Computed values

Calculations on LiSO3Br (C2/m) with r2SCAN+SOC yield a SOC-induced valence-band spin splitting of 0.00 meV, a linear-in-k valence-band spin-splitting parameter of 0.00 eV Å, a spin-orbit-induced spin splitting in the conduction band of 0.00 meV and a CB spin-splitting coefficient α of 0.00 eV Å. With r²SCAN, we obtain for the 119Sn Mössbauer spectrum of Mg-In-Sn compound Mg6InSn2 (Immm) a Sn Mössbauer isomer shift with respect to CaSnO3 or SnO2 of 2.36 mm/s, a Mössbauer quadrupole splitting of tin of 0.84 mm/s, a principal component of the electric field gradient at the tin site of -8.96 ×10²¹ V/m² and an EFG asymmetry parameter η at the Sn site of 0.92.